formula, symmetry, system, functional, remark, ⁷⁵As hyperfine principal component A1 (ordered by increasing magnitude) [MHz], intermediate-magnitude principal value of the ⁷⁵As hyperfine tensor [MHz], ⁷⁵As hyperfine principal component Azz (largest in magnitude) [MHz]
zinc-blende GaAs, F-43m, "interstitial Ir, charge +2, spin 1/2, about Cs symmetry, nucleus: As with 4 Ga at 2.45 to 2.46 Å, 6.19 Å from the atom with the most spin, mean of 2 alike", HSE06, the isotropic part lacks core polarization; in a test radical the isotropic part was over 25% off the all-electron value, 28.2, 29.1, 48.3
alpha-gallium nitride, -, "arsenic–phosphorus defect pair (As(N)–P(N)), charge +1, spin 1/2, about C1 symmetry, nucleus: As with 4 Ga at 2.29 to 2.35 Å, part of the defect and with the most spin", HSE06, the isotropic part lacks core polarization; in a test radical the isotropic part was over 25% off the all-electron value, -13.7, -17.1, 373